Computed values

tetragonal Ba₉In₄(101) slab in I4/m, 16.2 Å film | DFT-LDA (remark: doubtful: it includes the strain energy of another functional's geometry) | surface energy: 0.6 J/m2
cubic AlCrFeHf(110) slab in F4̄3m, 8.6 Å film | r2SCAN meta-GGA (remark: doubtful) | work function: 4.4 eV
monoclinic BaSb₂SnZn in Cc | DFT (PBEsol) | density of states within about 0.4 eV of the Fermi level: 0.203 states/eV per atom
Fe3Se4 in R-3, P substituting for Se (4-fold site), 1 in 16 | PBEsol+DMFT | largest lasting moment of a d shell in the paramagnet: 0.935 μB | largest instantaneous moment of a d shell: 1.959 μB
orthorhombic Ag₂BaSb₂ in Cmme | r2SCAN meta-GGA | density of states within about 0.4 eV of the Fermi level: 0.310 states/eV per atom
Heusler ErPd₂Sn(110) slab, 9.4 Å film | DFT (PBEsol) | mean distance to the nearest neighbour: 2.768 Å | distance between the film's outermost nuclei: 7.868 Å | shortest distance between two atoms: 2.742 Å
hexagonal Co₄Fe₃Ni in P6̄m2 | DFT (PBEsol) (remark: doubtful: the cell and its end members may not have kept one structure) | energy of mixing from CoNi and CoFe in the P-6m2 structure: -1.971 meV/atom
Zr6FeBi2 in P31m, Sn substituting for Bi, 1 in 6 | PET-OMat-S (machine-learned potential) | substitution energy: -0.5 eV